Computed values

According to DFT-PBE, NbVF6 (I4/m) has a maximum magnetic moment on an individual atom of 1.97 μB, a μ_0M of 0.00 T and a ferromagnetic stabilization energy relative to the lowest competing magnetic order of -13 meV per magnetic atom.

According to r2SCAN+rVV10, ThTe2I2 (C2/m) has a ΔH_f of -1.17 eV atom⁻¹.

According to DFT-PBE, rock-salt LuS (Fm-3m) has a rigidity modulus of 42 GPa and a Young's modulus of 112 GPa.

At the DFT-HSE06 level, CoThI6 (R3) shows a Heyd–Scuseria–Ernzerhof (HSE06) energy gap E_g of 2.95 eV.